First-principles data

* HgCdO2(11-1)/trigonal SiO2(01-11) heterojunction: r²SCAN+rVV10 with HSE06 band edges valence offset (film less substrate) 2.17 eV, conduction offset (film less substrate) -3.84 eV
* ScAlN2(110) [wurtzite (10-10)]/trigonal SiO2(01-11) heterojunction: r²SCAN+rVV10 with HSE06 band edges valence offset (film less substrate) 3.18 eV, conduction offset (film less substrate) -0.473 eV
* CuBS2(110)/MoSe2(0001) heterojunction, coincidence cell 2: r²SCAN+rVV10 with HSE06 band edges valence offset (film less substrate) -0.673 eV, conduction offset (film less substrate) 0.662 eV
* PbZrO3(100)/Rb2O(110) heterojunction: r²SCAN+rVV10 with HSE06 band edges valence offset (film less substrate) -1.39 eV, conduction offset (film less substrate) -0.607 eV